First-principles data

When the (010) monoclinic Si₂GeN₄ surface in P2₁/m, No. 11 (thickness t = 7.4 Å) is calculated with SCAN, the ionization energy is 6.08 eV.
When the (010) monoclinic Bi₃SbSeTe₅ surface in Cm, No. 8 (thickness t = 4.3 Å) is calculated with PBE+D3, the electron affinity is 3.50 eV.
When orthorhombic SnCdCu₂Te₂S₂ in Fmm2, No. 42 is calculated with PBEsol, the mean distance from S to its 4 nearest neighbours is 2.421 Å.
We ran PBE+D3(BJ) on a 2D sheet of rhombohedral WSSe in R3m, No. 160 (3 layers thick) and found that its cleavage energy is 0.66 J/m2.
When tetragonal GaSc₂N₃ in I4/mmm, No. 139 is calculated with WC, the mean electron mass is 0.24 m_e.
When the (112̄0) rhombohedral ordered Ga₀.₆Al₀.₄P surface in R3m, No. 160 (thickness t = 7.8 Å) is calculated with HSE06+D3(BJ), the ionization energy is 6.03 eV.
When monoclinic BiSb₃STe₅ in Cm, No. 8 is calculated with PBE0, the theoretical band gap is 0.79 eV.
When rhombohedral BiAgPCl in R3m, No. 160 is calculated with PBEsol+D3, the elastic constant C13 is 55.47 GPa, the elastic constant C33 is 72.93 GPa, the elastic constant C44 is 17.08 GPa and the Poisson's ratio (Hill average) is 0.378.
When a (100) slab of tetragonal ThOSe (thorium oxyselenide) in P4/nmm, No. 129 (thickness t = 6.0 Å) is calculated with PBEsol, the electron affinity is 2.82 eV.
We ran HSE06 on trigonal HfSSe in P3m1, No. 156 and found that its theoretical widest gap near the Fermi level is 0.879 eV and its theoretical gap between filled and empty levels is 0.879 eV.
We ran r²SCAN+D3(BJ) on Te replacing Br in CdI2-type magnesium bromide (-0.5% biaxial strain in the (0001) plane, 1/18 doping) and found that its net spin moment of the cell is 1 μB and its largest spin moment on one atom is 0.415 μB.
We ran rev-vdW-DF2 on WMoS2Te2 in P-6m2 and found that its lattice constant a is 3.344 Å and its lattice constant c is 13.21 Å.